Computed values

[DFT-r2SCAN] ScAgNiGa (No. 216): enthalpy of formation = -0.35 eV/atom
[vdW-DF-cx] PbSnS3 (Pm-3m), at 12 GPa: density of states N(E) averaged over approximately EF ± 0.2 eV = 0.318 states/eV per atom, Voigt–Reuss–Hill shear modulus = 44.10 GPa, Young's modulus (Voigt–Reuss–Hill average) = 116.7 GPa, elastic stiffness coefficient c11 = 219.2 GPa, elastic stiffness coefficient c12 = 55.81 GPa, elastic stiffness coefficient c44 = 28.43 GPa